{"compound": "LaCrTiO6", "space_group": "P-31c", "method": "r2SCAN+U", "saturation magnetic polarisation Js [T]": 0.10}